At the optB88-vdW//r2SCAN+rVV10 level, the reaction O-H* + Mo(NtBu)2(NMe2)2 → O-Mo(NtBu)(NHtBu)(NMe2)2* (Mo(NtBu)2(NMe2)2 = bis(tert-butylimido)bis(dimethylamido)molybdenum) on disordered RuO2 layer on Ru(0001), with 3.8 OH per nm² (a model of ruthenium's native oxide) (1.57 nm² cell) (remark: not checked against measurements; its electronic state is in doubt; one patch of a glass that a learned potential made) shows a reaction energy (from the separated reactants to the adsorbed products) of -2.66 eV. According to RPBE//r2SCAN+rVV10, the reaction Ru(tmm)(CO)3 → C7H5O3Ru* + H* (by C-H scission; Ru(tmm)(CO)3 = tricarbonyl(trimethylenemethane)ruthenium) on Co(0001), with a full layer of H in fcc hollows (0.84 nm² cell) (remark: not checked against measurements) has a reaction energy (from the separated reactants to the adsorbed products) of 3.00 eV. According to r2SCAN+rVV10, the reaction C5H15N2Si* → CH3* + C4H12N2Si* at a full inhibitor layer of tris(dimethylamino)(methyl)silane (bound by SiMe(NMe2)3 → SiC5H15N2* + C2H6N*; 1.3 per nm²) on clean (110) facet of W (1.48 nm² supercell) (remark: this method missed its lab check on layers' densities and losses; the products may lie far above their lowest places) has a reaction energy (to the adsorbed products) of 1.14 eV. At the optB88-vdW//r2SCAN+rVV10 level, the reaction O-H* + Ru(EtCp)2 → O-Ru(EtCp)* + EtCpH (Ru(EtCp)2 = bis(ethylcyclopentadienyl)ruthenium) at a full inhibitor layer of 3-hexyne (bound by hexyne + H* → C6H11*; 2.7 per nm²) on native oxide of molybdenum, modeled as amorphous MoO3 with 4.1 OH per nm² (1.46 nm² supercell) (remark: not checked against measurements; one patch of a glass that a learned potential made) shows a reaction energy (from the separated reactants to the separated products) of 1.53 eV. At the optB88-vdW//r2SCAN+rVV10 level, the reaction O-H* + Hf(OiPr)4 → O-Hf(OiPr)3* + iPrOH (Hf(OiPr)4 = tetraisopropoxohafnium) at a full inhibitor layer of bis(dimethylamino)dimethylsilane (bound by SiMe2(NMe2)2 + H* → SiC4H12N* + C2H7N; 1.7 per nm²) on OH-terminated amorphous HfO2 (6.7 OH nm⁻²) (1.19 nm² supercell) (remark: not checked against measurements; a surface atom is drawn up, over an unknown barrier; one patch of a glass that a learned potential made) shows a reaction energy (from the separated reactants to the adsorbed products) of -0.79 eV and a reaction energy (from the separated reactants to the separated products) of 0.04 eV. At the rev-vdW-DF2//r2SCAN+rVV10 level, the reaction N-H* + Hf(NMe2)4 → N-Hf(NMe2)3* + HNMe2 (Hf(NMe2)4 = tetrakis(dimethylamido)hafnium) on β-Si3N4(0001) with Si-H and NH surface densities of 6.0 and 6.0 nm⁻² (1.50 nm² supercell) (remark: not checked against measurements) shows a reaction energy (from the separated reactants to the separated products) of -0.13 eV and a reaction energy (from the separated reactants to the separated products, with the surface annealed) of -0.47 eV. At the optB88-vdW//r2SCAN+rVV10 level, the reaction [C6H6N]* + Ru(tmm)(CO)3 → [C6H6N]Ru(tmm)(CO)2* + CO (Ru(tmm)(CO)3 = tricarbonyl(trimethylenemethane)ruthenium) at a full inhibitor layer of aniline (bound by aniline + OH* → C6H6N* + H2O; 3.6 per nm²), less one molecule per cell, on wurtzite CoO(0001) with 5.7 bridging OH per nm² (a model of cobalt's native oxide) (1.40 nm² cell) (remark: not checked against measurements; other bonds change too; this method nearly closes the oxide's gap) shows a reaction energy (from the separated reactants to the adsorbed products) of 1.51 eV and a reaction energy (from the separated reactants to the separated products) of 1.67 eV. At the optB88-vdW//r2SCAN+rVV10 level, the reaction MoCl5 → MoCl4* + Cl* at a full inhibitor layer of phenylphosphonic acid (bound by PhPO3H2 + OH* → PC6H6O3* + H2O; 3.6 per nm²) on OH-terminated amorphous Al2O3 (7.2 OH nm⁻²) (1.11 nm² supercell) (remark: not checked against measurements; one patch of a glass that a learned potential made; the slab has a lower form) shows a reaction energy (from the separated reactants to the adsorbed products) of 0.82 eV. According to r2SCAN+rVV10, the reaction [C3H3N2]* + Ru(tmm)(CO)3 → [C3H3N2]Ru(tmm)(CO)2* + CO (Ru(tmm)(CO)3 = tricarbonyl(trimethylenemethane)ruthenium) at a full inhibitor layer of imidazole (bound by imidazole → C3H3N2* + ½ H2; 6.1 per nm²), less one molecule per cell, on clean (111) facet of Cu (1.48 nm² supercell) (remark: not checked against measurements) has a reaction energy (from the separated reactants to the adsorbed products) of 0.67 eV. At the r2SCAN+rVV10 level, the reaction [C4H9S]* + Al(iBu)3 → iBu* + [C4H9S]Al(iBu)2 (Al(iBu)3 = triisobutylaluminium) at a full inhibitor layer of butanethiol (bound by BuSH → C4H9S* + ½ H2; 5.7 per nm²), less one molecule per cell, on clean (0001) facet of Ru (1.57 nm² supercell) (remark: not checked against measurements) shows a reaction energy (from the separated reactants to the adsorbed products) of 0.96 eV. According to optB88-vdW//r2SCAN+rVV10, the reaction Mo(cht)(CO)3 → C10H7MoO3* + H* (by C-H scission; Mo(cht)(CO)3 = tricarbonyl(cycloheptatriene)molybdenum) on a-WO3 surface (4.1 OH nm⁻²) representing the native oxide of tungsten (1.46 nm² supercell) (remark: not checked against measurements; one patch of a glass that a learned potential made) has a reaction energy (from the separated reactants to the adsorbed products) of 0.18 eV. At the optB88-vdW//r2SCAN+rVV10 level, the reaction Ru(dmbd)(CO)3 → Ru(dmbd)(CO)2* + CO* (Ru(dmbd)(CO)3 = tricarbonyl(2,3-dimethylbutadiene)ruthenium) on bare NiSi(010), in the setting Pnma, whose b is the shortest axis (1.13 nm² cell) (remark: not checked against measurements; the slab has a lower form) shows a reaction energy (from the separated reactants to the adsorbed products) of -2.02 eV. According to r2SCAN+rVV10, the reaction MoF6 → MoF4* + F* + F* at a full inhibitor layer of (dimethylamino)trimethylsilane (bound by SiMe3(NMe2) → SiC5H14N* + ½ H2; 2.0 per nm²), less one molecule per cell, on clean (110) facet of Mo (1.54 nm² supercell) (remark: not checked against measurements; other bonds change too) has a reaction energy (from the separated reactants to the adsorbed products) of -5.93 eV. At the r2SCAN+rVV10 level, the reaction AlH3(NMe3) → AlH3* + NMe3* (AlH3(NMe3) = trihydrido(trimethylamine)aluminium) at a full inhibitor layer of aniline (bound by aniline → C6H6N* + ½ H2; 4.5 per nm²) on bare TiN(100) (1.78 nm² cell) (remark: not checked against measurements; other bonds change too; the inhibitors move aside, over an unknown barrier) shows a reaction energy (from the separated reactants to the adsorbed products) of 0.48 eV. According to r2SCAN+rVV10, the reaction Hf(NMe2)4 → C8H23HfN4* + H* (by C-H scission, with the H going to the surface's N; Hf(NMe2)4 = tetrakis(dimethylamido)hafnium) on bare cubic TaN(100), distorted (1.54 nm² supercell) (remark: not checked against measurements; a structure isn't fully relaxed; the ideal slab's distortion is peculiar to this cell) has a reaction energy (from the separated reactants to the adsorbed products) of -3.10 eV. At the rev-vdW-DF2//r2SCAN+rVV10 level, the reaction [C6H6N]* + Ru(tmm)(CO)3 → [C6H6N]Ru(tmm)(CO)2* + CO (Ru(tmm)(CO)3 = tricarbonyl(trimethylenemethane)ruthenium) at a full inhibitor layer of aniline (bound by aniline → C6H6N* + ½ H2; 3.0 per nm²), less one molecule per cell, on clean (111) facet of Rh (0.99 nm² supercell) (remark: not checked against measurements; its electronic state is in doubt; r2SCAN+rVV10's magnetism here may be an artefact) shows a reaction energy (from the separated reactants to the adsorbed products) of -1.38 eV and a reaction energy (from the separated reactants to the separated products) of 0.34 eV. According to optB88-vdW//r2SCAN+rVV10, the reaction [C4H9O3P]H* + MoCl5 → [C4H9O3P]MoCl4* + HCl at a full inhibitor layer of butylphosphonic acid (bound by BuPO3H2 → PC4H10O3* + ½ H2; 4.8 per nm²) on clean (111) facet of Pt (1.67 nm² supercell) (remark: not checked against measurements; a chelated product may be lower) has a reaction energy (from the separated reactants to the separated products) of 0.43 eV. At the r2SCAN+rVV10 level, the reaction Ru(tmm)(CO)3 → Ru(tmm)(CO)2* + CO (Ru(tmm)(CO)3 = tricarbonyl(trimethylenemethane)ruthenium) on Si(100)-(2×1), with one OH and one H on each dimer, and every OH on the same side of the row (1.18 nm² cell) (remark: not checked against measurements) shows a reaction energy (from the separated reactants to the adsorbed products) of 0.77 eV, a reaction energy (from the separated reactants to the separated products) of 0.99 eV and a desorption energy of the gaseous product of 0.23 eV. According to rev-vdW-DF2//r2SCAN+rVV10, the reaction MoO2Cl2 → MoO2Cl* + Cl* at a full inhibitor layer of (dimethylamino)trimethylsilane (bound by SiMe3(NMe2) → SiC5H14N* + ½ H2; 1.9 per nm²) on clean (111) facet of Ir (1.59 nm² supercell) (remark: not checked against measurements; the inhibitors move aside, over an unknown barrier) has a reaction energy (from the separated reactants to the adsorbed products) of -1.09 eV. According to optB88-vdW//r2SCAN+rVV10, the reaction O-H* + MoF6 → O-MoF5* + HF on hydroxylated rutile SnO2(110), with 4.7 terminal OH and 4.7 bridging OH per nm² (1.29 nm² cell) (remark: not checked against measurements; other bonds change too; sensitive to the slab's thickness) has a reaction energy (from the separated reactants to the adsorbed products) of -0.96 eV, a reaction energy (from the separated reactants to the separated products) of -0.31 eV and a desorption energy of the gaseous product of 0.64 eV. At the optB88-vdW//r2SCAN+rVV10 level, the reaction Mo(CO)6 → Mo(CO)5* + CO on GaN(0001), with OH on three in four of the top Ga atoms and H2O on the rest (1.05 nm² cell) (remark: not checked against measurements; the polar slab has an unscreened field; the slab has a lower form) shows a reaction energy (from the separated reactants to the adsorbed products) of 0.22 eV, a reaction energy (from the separated reactants to the separated products) of 0.46 eV and a desorption energy of the gaseous product of 0.24 eV. At the r2SCAN+rVV10 level, the reaction O-[C3H9Si]* + Al(iBu)3 → O-Al(iBu)2* + [C3H9Si]iBu (Al(iBu)3 = triisobutylaluminium) at a full inhibitor layer of (dimethylamino)trimethylsilane (bound by SiMe3(NMe2) + H* → SiC3H9* + C2H7N; 2.8 per nm²) on OH-terminated amorphous SiO2 (4.1 OH nm⁻²) (1.45 nm² supercell) (remark: not checked against measurements; one patch of a glass that a learned potential made; the slab has a lower form) shows a reaction energy (from the separated reactants to the adsorbed products) of -0.70 eV and a reaction energy (from the separated reactants to the separated products) of -0.60 eV. According to r2SCAN+rVV10, the reaction Ru(tmm)(CO)3 → Ru(tmm)(CO)2* + CO* (Ru(tmm)(CO)3 = tricarbonyl(trimethylenemethane)ruthenium) on bare WC(0001), ending in W (0.88 nm² cell) (remark: not checked against measurements) has a reaction energy (from the separated reactants to the adsorbed products) of -6.00 eV.